At the r2SCAN level, In2AlGa5B2P10 [Cm] (remark: doubtful: it includes the strain energy of another functional's geometry) shows a mixing enthalpy with respect to R3m InGa3BP5 and R3m InAl3BP5 of 0.962 meV per atom. At the r2SCAN level, InAl2GaBP5 [Cm, #8] (remark: doubtful: it includes the strain energy of another functional's geometry) shows a mixing enthalpy with respect to R3m InGa3BP5 and R3m InAl3BP5 of 2.807 meV per atom.